Relaxed structures from a DFT study of MgCp2 adsorbed on Ru(0001), with a full layer of H in fcc hollows

They can include metastable forms and reference structures, such as a clean host or a free molecule. Learned potentials proposed many of the starting structures, and made any amorphous part.

A slab (C10H26MgRu64), relaxed in r2SCAN+rVV10 with the first 32 atoms held:
101
Lattice="10.788 0 0 -5.394 9.3427 0 0 0 28" pbc="T T F"
Ru 0 1.557 5
Ru 2.697 1.557 5
Ru 5.394 1.557 5
Ru 8.091 1.557 5
Ru -1.349 3.893 5
Ru 1.349 3.893 5
Ru 4.045 3.893 5
Ru 6.743 3.893 5
Ru -2.697 6.229 5
Ru 0 6.229 5
Ru 2.697 6.229 5
Ru 5.394 6.229 5
Ru -4.045 8.564 5
Ru -1.349 8.564 5
Ru 1.349 8.564 5
Ru 4.045 8.564 5
Ru 1.349 0.779 7.126
Ru 4.045 0.779 7.126
Ru 6.743 0.779 7.126
Ru 9.44 0.779 7.126
Ru 0 3.114 7.126
Ru 2.697 3.114 7.126
Ru 5.394 3.114 7.126
Ru 8.091 3.114 7.126
Ru -1.349 5.45 7.126
Ru 1.349 5.45 7.126
Ru 4.045 5.45 7.126
Ru 6.743 5.45 7.126
Ru -2.697 7.786 7.126
Ru 0 7.786 7.126
Ru 2.697 7.786 7.126
Ru 5.394 7.786 7.126
Ru 0.005 1.555 9.231
Ru 2.702 1.555 9.233
Ru 5.399 1.555 9.232
Ru 8.095 1.555 9.232
Ru -1.344 3.891 9.233
Ru 1.354 3.89 9.232
Ru 4.051 3.891 9.233
Ru 6.747 3.89 9.232
Ru -2.692 6.226 9.233
Ru 0.005 6.226 9.233
Ru 2.702 6.226 9.231
Ru 5.399 6.226 9.233
Ru -4.04 8.562 9.232
Ru -1.343 8.562 9.232
Ru 1.353 8.562 9.232
Ru 4.05 8.562 9.232
Ru 1.356 0.776 11.337
Ru 4.055 0.775 11.338
Ru 6.748 0.776 11.336
Ru 9.449 0.774 11.334
Ru 0.009 3.111 11.337
Ru 2.705 3.111 11.338
Ru 5.402 3.11 11.338
Ru 8.097 3.112 11.337
Ru -1.341 5.447 11.338
Ru 1.357 5.446 11.337
Ru 4.052 5.446 11.338
Ru 6.751 5.446 11.338
Ru -2.689 7.782 11.337
Ru 0.006 7.782 11.338
Ru 2.705 7.781 11.336
Ru 5.401 7.783 11.335
H -1.335 2.335 12.365
H 1.359 2.329 12.376
H 4.056 2.329 12.374
H 6.753 2.332 12.374
H -2.687 4.665 12.376
H 0.012 4.665 12.374
H 2.709 4.667 12.376
H 5.402 4.667 12.373
H -4.032 7.003 12.368
H -1.337 7.003 12.376
H 1.356 7.001 12.371
H 4.051 7.002 12.372
H -5.387 9.34 12.371
H -2.686 9.341 12.37
H 0.008 9.335 12.375
H 2.711 9.335 12.357
H 8.48 1.481 14.35
H 5.344 6.456 14.504
H 1.737 8.492 14.477
H -4.078 8.777 14.459
C 8.21 0.949 15.251
C -4.452 8.276 15.341
C 2.105 9.063 15.318
C 5.615 7.053 15.364
Mg 4.222 8.711 16.214
C 8.481 1.371 16.576
C 5.339 6.734 16.718
C -4.284 8.711 16.68
C 1.938 8.73 16.686
H 8.996 2.277 16.859
H 1.63 0.26 16.996
H 4.815 5.856 17.067
H 1.426 7.859 17.068
C 7.938 0.407 17.462
C 5.889 7.757 17.53
H 7.974 0.446 18.541
H 5.853 7.798 18.609
